Calculated properties

crystal & space group & method & result \\
\hline
BaSiC & P4/nmm & r2SCAN+rVV10 & highest zone-centre vibrational wavenumber excluding the longitudinal-optical (LO) shift 1056 cm-1; position of the strongest IR band 242 cm-1; fraction of the total IR intensity in the strongest line 68 %; integrated molar absorption coefficient of the strongest IR line 1129 km/mol per formula unit; volume-normalised total infrared band strength 20.70 km/mol per Å³ \\
BaC2O2N2 & R-3 & r2SCAN+rVV10 & density 3.82 g/cm^3; crystal binding energy relative to isolated atoms 6.11 eV per atom \\
AgAuS & Cmme & r2SCAN+rVV10 & volume per atom 22.4 Å³/atom \\
TiNiB & Cmcm & r2SCAN & degree of current spin polarization (negative when minority-spin dominated) 0.0 % \\